DFT results

r2SCAN+rVV10 predicts that the band of the Si-H stretch of SiH bonded to Ge and two Si (one mode per cell) at the reacting site before the step SiH4(g) → SiH3* + H* (at two bonded surface atoms (bare Ge and bare Ge)) on Si(110) slab with H atoms on the remaining surface sites (supercell cross-section 1.3 nm²) has a mean length of the stretching bonds of 1.497 Å and a Cartesian force constant between the bond's two atoms (along the bond) of 15.6 eV/Å².
r2SCAN+rVV10 gives the band of the Si-O stretch of O bonded to Hf and Si (mixed with the Si-O stretch of OH bonded to Si; motion of the slab's own bonds; one mode per cell) at the reacting site before the step O-H* + O-Hf(C5H5)(NMe2)2* → (O)2Hf(C5H5)(NMe2)* + HNMe2 (earlier: HfCp(NMe2)3 binds at O-H and loses NMe2 as HNMe2) on amorphous SiO₂ with 4.1 OH/nm² (supercell cross-section 1.5 nm²) (remark: one small patch, and a learned potential made the glass) a mean length of the stretching bonds of 1.613 Å, a Cartesian force constant between the bond's two atoms (along the bond) of 26.0 eV/Å² and a share of the named motion in the band of 42 %.